First-principles data

Compound, Symmetry, Case, Theory, Remark, Result
strontium magnesium hydride Sr6Mg7H26, "C2/m, no. 12", "(010)-oriented surface, terminated by a half layer of Mg2H16, with Sr6Mg5H10 beneath", r2SCAN, -, "Mg surface-atom displacement along the outward normal, referenced to the slab center 0.17 Å"
ordered Ba0.5Ca1.5Zn (101), "P4mm, no. 99", "Zn-terminated, with Ca beneath", r2SCAN, -, workfunction 3.05 eV
CaP4O11, Cmce, "Li on Ca's site, in the growth that favours it most", r2SCAN with HSE06 band edges, further charges may be stable, formation energy with the Fermi level at midgap -0.02 eV
Ba3Er2O5Cl2 (001), "I4/mmm, no. 139", "Cl-terminated, with Ba beneath, from the bulk band edges", r2SCAN, 4f levels left out, E_vac − E_VBM 5.75 eV
TiW3, Immm, "(001) surface, ending in W over W and, on the other side, ending in TiW over W", r2SCAN, -, mean surface excess energy per unit area 3.18 J m⁻²; mean tensile surface stress averaged over in-plane directions 3.9 N/m
BaCaCuO3, C2/m, "(11-1) surface, ending in Ca over 2 O", r2SCAN, -, empty surface state depth below E_C 0.36 eV; mean in-plane tensile surface stress 1.0 N/m
francium thallium indium fluoride Fr2TlInF6, "Fm-3m, no. 225", "neutral indium-site vacancy (VIn), In-rich limit", r2SCAN, -, defect formation energy (no ionic relaxation) 12.95 eV; Δμ_tot 1 μB
Zr0.25Sc0.75B12, "Fm-3m, no. 225", random-alloy phase, r2SCAN, -, ΔE_mix -1.6 meV per atom; alloy interaction parameter -0.114 eV per shared site; mass density 3.06 g/cc; relative excess volume V^E/V_Vegard -0.3 %